{"formula": "Rh(111) with an adsorbed Me-amd layer", "case": "1.57 nm² cell, Me-amd: N,N'-dimethylacetamidinate", "xc": "RPBE//rev-vdW-DF2", "remark": "not checked against measurements", "ΔEf per adsorbate at θ = 0.6 nm⁻² (ref. CH₄(g), NH₃(g), H₂(g)) [eV]": 5.08, "ΔEf per adsorbate at θ = 1.3 nm⁻² (ref. CH₄(g), NH₃(g), H₂(g)) [eV]": 5.19, "ΔEf per adsorbate at θ = 1.9 nm⁻² (ref. CH₄(g), NH₃(g), H₂(g)) [eV]": 5.26, "ΔEf per adsorbate at θ = 2.5 nm⁻² (ref. CH₄(g), NH₃(g), H₂(g)) [eV]": 5.33, "ΔEf per adsorbate at θ = 3.2 nm⁻² (ref. CH₄(g), NH₃(g), H₂(g)) [eV]": 5.69, "ΔEf per adsorbate at θ = 3.8 nm⁻² (ref. CH₄(g), NH₃(g), H₂(g)) [eV]": 6.21}
{"formula": "SiCl/Co(0001)", "case": "periodic surface cell of 0.85 square nanometres", "xc": "r²SCAN+rVV10//rev-vdW-DF2", "remark": "not checked against measurements", "ΔEf per adsorbate at θ = 1.2 nm⁻² (ref. SiH₄(g), HCl(g), H₂(g)) [eV]": -1.75}
{"formula": "N(CH₃)₂/NiSi₂(111) adlayer system with Si termination", "case": "periodic surface cell of 1.15 square nanometres", "xc": "RPBE//rev-vdW-DF2", "remark": "not checked against measurements", "ΔEf per adsorbate at θ = 6.1 nm⁻² (ref. CH₄(g), NH₃(g), H₂(g)) [eV]": 3.10}
{"formula": "an adlayer of acac on Al/Ir-terminated IrAl(110)", "case": "1.02 nm² cell, acac: acetylacetonate", "xc": "RPBE//rev-vdW-DF2", "remark": "not checked against measurements", "ΔEf per adsorbate at θ = 1.0 nm⁻² (ref. CH₄(g), H₂O(g), H₂(g)) [eV]": 6.31, "ΔEf per adsorbate at θ = 2.0 nm⁻² (ref. CH₄(g), H₂O(g), H₂(g)) [eV]": 6.47, "ΔEf per adsorbate at θ = 4.9 nm⁻² (ref. CH₄(g), H₂O(g), H₂(g)) [eV]": 7.45}
{"formula": "an adlayer of N(CH3)2 on Si-terminated TiSi(210) (axes b < c < a)", "case": "0.97 nm² cell", "xc": "optB88-vdW//rev-vdW-DF2", "remark": "not checked against measurements", "ΔEf per adsorbate at θ = 1.0 nm⁻² (ref. CH₄(g), NH₃(g), H₂(g)) [eV]": 0.98, "ΔEf per adsorbate at θ = 2.1 nm⁻² (ref. CH₄(g), NH₃(g), H₂(g)) [eV]": 1.00, "ΔEf per adsorbate at θ = 3.1 nm⁻² (ref. CH₄(g), NH₃(g), H₂(g)) [eV]": 0.98, "ΔEf per adsorbate at θ = 4.1 nm⁻² (ref. CH₄(g), NH₃(g), H₂(g)) [eV]": 1.01, "ΔEf per adsorbate at θ = 5.1 nm⁻² (ref. CH₄(g), NH₃(g), H₂(g)) [eV]": 1.19, "ΔEf per adsorbate at θ = 6.2 nm⁻² (ref. CH₄(g), NH₃(g), H₂(g)) [eV]": 1.61}
{"formula": "adsorbed layer of SiH₃ on Si-terminated C54-TiSi₂(111)", "case": "periodic surface cell of 1.36 square nanometres", "xc": "optB88-vdW//rev-vdW-DF2", "remark": "not checked against measurements; lies above a mixture of thinner and denser layers in rev-vdW-DF2", "average formation energy per adsorbed species at 5.9 per square nanometre, relative to SiH₄ and H₂ in the gas phase [eV]": -0.27}
{"formula": "adlayer of atomic N on Si-terminated IrSi(011) (axes b < a < c)", "case": "periodic surface cell of 1.57 square nanometres", "xc": "r²SCAN+rVV10//rev-vdW-DF2", "remark": "not checked against measurements; the surface itself rearranges", "adlayer formation energy per adsorbate at 7.6/nm², with gas-phase N₂ as the reference state [eV]": 0.54}
{"formula": "an adlayer of Cp on Al/Co-terminated CoAl(110)", "case": "1.6 nm² cell", "xc": "RPBE//rev-vdW-DF2", "remark": "not checked against measurements; a forced packing, past saturation", "average formation energy per adsorbed species at 5.0 per square nanometre, relative to CH₄ and H₂ in the gas phase [eV]": 7.51}
{"formula": "an adlayer of CHC on Si-terminated PtSi(011) (axes b < a < c)", "case": "1.58 nm² cell", "xc": "r²SCAN+rVV10//rev-vdW-DF2", "remark": "not checked against measurements; the surface itself rearranges", "average formation energy per adsorbed species at 7.6 per square nanometre, relative to CH₄ and H₂ in the gas phase [eV]": 4.16, "average formation energy per adsorbed species at 10.1 per square nanometre, relative to CH₄ and H₂ in the gas phase [eV]": 4.39, "average formation energy per adsorbed species at 10.8 per square nanometre, relative to CH₄ and H₂ in the gas phase [eV]": 4.43}
{"formula": "adlayer of TiCp on Al-terminated Al3Ti(110)", "case": "periodic surface cell of 1.4 square nanometres", "xc": "RPBE//rev-vdW-DF2", "remark": "not checked against measurements; the program warned about an electronic state", "mean energy of formation per adsorbate from Ti(s), CH₄(g) and H₂(g) at 1.4 per nm² [eV]": 5.18, "mean energy of formation per adsorbate from Ti(s), CH₄(g) and H₂(g) at 4.3 per nm² [eV]": 5.96}
{"formula": "adlayer of acac on Mo(111)", "case": "1.55 nm² cell, acac: acetylacetonate", "xc": "r²SCAN+rVV10//rev-vdW-DF2", "remark": "not checked against measurements; a forced packing, past saturation", "ΔEf per adsorbate at θ = 4.5 nm⁻² (ref. CH₄(g), H₂O(g), H₂(g)) [eV]": 4.21}
{"formula": "CHC/W(110)", "case": "periodic surface cell of 1.14 square nanometres", "xc": "rev-vdW-DF2", "remark": "a forced packing, past saturation", "average formation energy per adsorbed species at 7.9 per square nanometre, relative to CH₄ and H₂ in the gas phase [eV]": 1.73}